DFT results

Task: estimate the DFT-r2SCAN result for BeHgS2 (Cm) (+0.75% biaxial strain in the (001) plane).
Answer: maximum first-shell bond length around mercury 2.574 angstrom and lattice strain perpendicular to the (001) planes -0.645 %

Task: estimate the DFT-HSE06 result for ordered BeHgS0.5Te1.5 (Pmm2).
Answer: maximum first-shell bond length around mercury 2.791 angstrom

Task: estimate the DFT-HSE06 result for ordered Cd0.5Hg0.25Zn0.25Se (Cm) (ε_biax = -1.6% in the (001) plane).
Answer: maximum first-shell bond length around mercury 2.649 angstrom and lattice strain perpendicular to the (001) planes 1.842 %

Q: What does DFT-r2SCAN give for HgMn3Te4 (P1) (-3% [010] uniaxial strain)?
A: The maximum first-shell bond length around mercury is 2.838 angstrom and the average lateral strain is 0.966 %.